SevenNet-0 (machine-learned potential) predicts that CuLa3GeS7 (P63) has an energy of formation of -1.57 eV per atom.
r²SCAN gives NiCo3Ti2SiGe3 (P1) an energy of formation of -0.32 eV per atom.
PBEsol predicts that Cu10Pt2PdCo (Pm) has an energy of formation of 0.00 eV per atom.
SevenNet-0 (machine-learned potential) predicts that CuAg3 (P4/nmm) has an energy of formation of 0.03 eV per atom.
LDA predicts that dialuminum triselenide (Al2Se3) (P3m1) has an energy of formation of -0.84 eV per atom. In the lab, Al2Se3 (phase not stated) shows a formation enthalpy of -129 kcal/mol (298 K).
mBEEF predicts that IrBa2O6 (Fm-3m) (remark: doubtful: it includes the strain energy of another functional's geometry) has an energy of formation of -1.78 eV per atom.
r²SCAN predicts that HgPbSSe (P3m1) has an energy of formation of -0.44 eV per atom.
r²SCAN gives ZnCdMg2Te4 (Cm) (remark: doubtful: it includes the strain energy of another functional's geometry) an energy of formation of -0.79 eV per atom.
OFR2 predicts that MoZr2Si2 (P4/mbm) has an energy of formation of -0.81 eV per atom.
r²SCAN gives VSr2N3 (C2/c) an energy of formation of -1.36 eV per atom.
HSE06 predicts that GaIrRuCr (F-43m) (remark: not the ground state; doubtful: it includes the strain energy of another functional's geometry) has an energy of formation of -0.46 eV per atom.
r²SCAN gives MgTiIrGa (F-43m) an energy of formation of -0.64 eV per atom.
r²SCAN gives AgYS2 (C2/m) an energy of formation of -1.59 eV per atom.
PBEsol predicts that Sr6Co2C6P5N (Pm) has an energy of formation of -0.26 eV per atom.
LDA predicts that Au6Rb4Cs2Sb3As (Pm) (remark: doubtful: it includes the strain energy of another functional's geometry) has an energy of formation of -0.46 eV per atom.
PBEsol predicts that SnSrS2 (P21/m) has an energy of formation of -1.32 eV per atom.
HSE06 predicts that Ta2Sc4B3C (P1) has an energy of formation of -0.39 eV per atom.
r2SCAN+rVV10 gives vacancy-ordered double perovskite rubidium hexachlorohafnate an energy of formation of -2.36 eV per atom.
r2SCAN+SOC predicts that Al4Sc5La (P4/mmm) (remark: doubtful: it includes the strain energy of another functional's geometry) has an energy of formation of -0.39 eV per atom.
SG4 predicts that SnHg3S4 (I-42m) (remark: doubtful: it includes the strain energy of another functional's geometry) has an energy of formation of -0.11 eV per atom.
r2SCAN+D3(BJ) gives a 2D sheet of AlInS2Se (Cmc21) (1 layer thick) an energy of formation of -0.95 eV per atom.
r²SCAN predicts that Ni3Co5Fe2 (P3m1) (remark: doubtful: it includes the strain energy of another functional's geometry) has an energy of formation of 0.04 eV per atom.
PET-OMat-S (machine-learned potential) predicts that GaInFe4Y4 (C2/m) has an energy of formation of -0.21 eV per atom.
TPSS predicts that Y8O3N3 (C222) (remark: doubtful: it includes the strain energy of another functional's geometry) has an energy of formation of -2.04 eV per atom.